Calculated properties

At the r2SCAN meta-GGA level, NiCrY₂Si₂C (Cm) shows a mean Bader charge on yttrium atoms of 1.72 e, a mean Bader charge on chromium atoms of 0.57 e, a mean Bader charge on nickel atoms of -0.41 e, a mean Bader charge on silicon atoms of -1.00 e and a mean Bader charge on carbon atoms of -1.59 e.
At the r2SCAN meta-GGA level, GaLa₄Ge₃ (Pmm2) shows a mean Bader charge on lanthanum atoms of 1.25 e, a mean Bader charge on gallium atoms of -1.04 e and a mean Bader charge on germanium atoms of -1.31 e.
At the r2SCAN meta-GGA level, Ga₅Y₄Si₂ (P2/m) shows a mean Bader charge on yttrium atoms of 1.59 e, a mean Bader charge on gallium atoms of -0.83 e and a mean Bader charge on silicon atoms of -1.13 e.
According to r2SCAN meta-GGA, Ni₃CoLa₂Sb₄ (P4̄m2) has a mean Bader charge on lanthanum atoms of 1.53 e, a mean Bader charge on cobalt atoms of -0.15 e, a mean Bader charge on nickel atoms of -0.42 e and a mean Bader charge on antimony atoms of -0.41 e.
At the r2SCAN meta-GGA level, Ir₂ZrMg₂ (Cmmm) shows a mean Bader charge on magnesium atoms of 1.29 e, a mean Bader charge on zirconium atoms of 1.78 e and a mean Bader charge on iridium atoms of -2.18 e.
At the r2SCAN meta-GGA level, BeCsH₃ (C2/m) shows a mean Bader charge on cesium atoms of 0.83 e, a mean Bader charge on beryllium atoms of 1.63 e and a mean Bader charge on hydrogen atoms of -0.82 e.
According to r2SCAN meta-GGA, Ti2Ta3Rh (C2/m) has a mean Bader charge on titanium atoms of 1.08 e, a mean Bader charge on tantalum atoms of -0.19 e and a mean Bader charge on rhodium atoms of -1.58 e.
According to r2SCAN meta-GGA, MgAg6In (P4/mmm) has a mean Bader charge on magnesium atoms of 1.56 e, a mean Bader charge on silver atoms of -0.33 e and a mean Bader charge on indium atoms of 0.43 e.
At the r2SCAN meta-GGA level, PdMgY₂O₆ (P2₁/c) shows a mean Bader charge on yttrium atoms of 2.25 e, a mean Bader charge on magnesium atoms of 1.75 e, a mean Bader charge on palladium atoms of 1.46 e and a mean Bader charge on oxygen atoms of -1.28 e.
At the r2SCAN meta-GGA level, Zn₅PtMg₆ (P2/m) shows a mean Bader charge on magnesium atoms of 1.56 e, a mean Bader charge on platinum atoms of -2.78 e and a mean Bader charge on zinc atoms of -1.31 e.
According to r2SCAN meta-GGA, Cu₃Ni₆Co₂ (R3̄m) has a mean Bader charge on cobalt atoms of 0.13 e, a mean Bader charge on nickel atoms of -0.06 e and a mean Bader charge on copper atoms of 0.03 e.
According to r2SCAN meta-GGA, Zn₃YAs₃ (Ama2) has a mean Bader charge on yttrium atoms of 1.83 e, a mean Bader charge on zinc atoms of 0.59 e and a mean Bader charge on arsenic atoms of -1.20 e.
At the r2SCAN+rVV10 level, Rb₃OF (C2/c) shows a mean Bader charge on rubidium atoms of 0.79 e, a mean Bader charge on oxygen atoms of -1.47 e and a mean Bader charge on fluorine atoms of -0.89 e.
According to r2SCAN+rVV10, C₇H₆Cl₂N₄ (P2₁/c) has a mean Bader charge on carbon atoms of 0.41 e, a mean Bader charge on hydrogen atoms of 0.10 e, a mean Bader charge on nitrogen atoms of -0.76 e and a mean Bader charge on chlorine atoms of -0.23 e.
According to r2SCAN meta-GGA, GaCu₄Pd₇ (P3̄m1) has a mean Bader charge on palladium atoms of -0.24 e, a mean Bader charge on copper atoms of 0.25 e and a mean Bader charge on gallium atoms of 0.71 e.
According to r2SCAN meta-GGA, Ba2GaAl4Si3 (P-4m2) has a mean Bader charge on barium atoms of 1.20 e, a mean Bader charge on gallium atoms of -1.23 e, a mean Bader charge on aluminum atoms of 1.24 e and a mean Bader charge on silicon atoms of -2.03 e.
At the r2SCAN+U level, TaFeLi₄O₆ (C2) shows a mean Bader charge on lithium atoms of 0.90 e, a mean Bader charge on iron atoms of 1.88 e, a mean Bader charge on tantalum atoms of 2.96 e and a mean Bader charge on oxygen atoms of -1.41 e.
At the r2SCAN meta-GGA level, Zr₃Sc₂Sb₃ (P6₃/mcm) shows a mean Bader charge on scandium atoms of 1.26 e, a mean Bader charge on zirconium atoms of 1.04 e and a mean Bader charge on antimony atoms of -1.87 e.
According to r2SCAN meta-GGA, Zn₂RuY₈ (C2/m) has a mean Bader charge on yttrium atoms of 1.09 e, a mean Bader charge on ruthenium atoms of -3.66 e and a mean Bader charge on zinc atoms of -2.53 e.
According to r2SCAN meta-GGA, SnZnLa (P6̄m2) has a mean Bader charge on lanthanum atoms of 1.47 e, a mean Bader charge on zinc atoms of -0.48 e and a mean Bader charge on tin atoms of -0.99 e.
At the r2SCAN meta-GGA level, Cu₄Ca₂Si₃P (P4mm) shows a mean Bader charge on calcium atoms of 1.39 e, a mean Bader charge on copper atoms of -0.16 e, a mean Bader charge on silicon atoms of -0.27 e and a mean Bader charge on phosphorus atoms of -1.32 e.
At the r2SCAN meta-GGA level, Zn₂Ni₉Cr (P4/mmm) shows a mean Bader charge on chromium atoms of 0.87 e, a mean Bader charge on nickel atoms of -0.17 e and a mean Bader charge on zinc atoms of 0.31 e.
At the r2SCAN meta-GGA level, La₂O₂Se (lanthanum oxyselenide) (I4/mmm) shows a mean Bader charge on lanthanum atoms of 2.04 e, a mean Bader charge on oxygen atoms of -1.34 e and a mean Bader charge on selenium atoms of -1.39 e.
According to r2SCAN meta-GGA, Cu₅SrAs₂ (Immm) has a mean Bader charge on strontium atoms of 1.39 e, a mean Bader charge on copper atoms of 0.03 e and a mean Bader charge on arsenic atoms of -0.76 e.
At the r2SCAN meta-GGA level, Pd₃NiTi₂HfAs₄ (Pm) shows a mean Bader charge on hafnium atoms of 1.75 e, a mean Bader charge on titanium atoms of 1.46 e, a mean Bader charge on nickel atoms of -0.10 e, a mean Bader charge on palladium atoms of -0.49 e and a mean Bader charge on arsenic atoms of -0.78 e.
At the r2SCAN+rVV10 level, Sc₂YCs₃Se₆ (C2/m) shows a mean Bader charge on cesium atoms of 0.77 e, a mean Bader charge on yttrium atoms of 1.97 e, a mean Bader charge on scandium atoms of 1.83 e and a mean Bader charge on selenium atoms of -1.32 e.
At the r2SCAN meta-GGA level, Ag₂CoLa₆ (P2₁/c) shows a mean Bader charge on lanthanum atoms of 0.83 e, a mean Bader charge on cobalt atoms of -1.55 e and a mean Bader charge on silver atoms of -1.73 e.
At the r2SCAN+U level, Pu₂SrK₃O₉ (Cm) shows a mean Bader charge on potassium atoms of 0.87 e, a mean Bader charge on strontium atoms of 1.63 e, a mean Bader charge on plutonium atoms of 2.70 e and a mean Bader charge on oxygen atoms of -1.07 e.
At the r2SCAN meta-GGA level, Li3Pd4Ga2 (P-3m1) shows a mean Bader charge on lithium atoms of 0.85 e, a mean Bader charge on palladium atoms of -0.80 e and a mean Bader charge on gallium atoms of 0.34 e.
At the r2SCAN meta-GGA level, half-Heusler IrZrSb shows a mean Bader charge on zirconium atoms of 1.72 e, a mean Bader charge on iridium atoms of -1.69 e and a mean Bader charge on antimony atoms of -0.03 e.
According to r2SCAN+U, LiFeAs2O7 (C2) has a mean Bader charge on lithium atoms of 0.92 e, a mean Bader charge on iron atoms of 2.04 e, a mean Bader charge on arsenic atoms of 2.88 e and a mean Bader charge on oxygen atoms of -1.25 e.
At the r2SCAN meta-GGA level, Zn₆ZrSc₅ (Cmmm) shows a mean Bader charge on scandium atoms of 1.44 e, a mean Bader charge on zirconium atoms of 1.07 e and a mean Bader charge on zinc atoms of -1.38 e.